Computed values

1. OH-terminated α-cristobalite SiO₂(101), 4.9 single SiOH/nm², reaction O-Si(nPr)(OMe)2* + H2O + H2O → O-Si(nPr)(OH)(OMe)* + MeOH + H2O (co-reactant's ligand exchange; following O-H* + Si(nPr)(OMe)3 → O-Si(nPr)(OMe)2* + MeOH; the grafted Si is bonded to one O of the surface), A = 1.63 nm² per surface cell: ωB97M-V//r2SCAN+rVV10 with a CCSD(T) cluster correction (remark: r2SCAN+rVV10 missed its lab check on barriers) activation energy (largest minimum-to-saddle rise) 1.42 eV, ETS relative to separated reactants 0.31 eV, reverse reaction barrier, largest minimum-to-saddle-point rise 1.21 eV